Within r²SCAN+rVV10, W3BS8 [Pmc2_1] is found to have a formation energy of -0.77 eV/atom. Within r²SCAN, with independent particles, TaW3Cu [P4/nmm] (gap: HSE06, wavelength: 365, period: 100, width: 30, height: 150) is found to have a film's refractive index n at 365 nm of 3.20 and a film's extinction coefficient k at 365 nm of 3.04.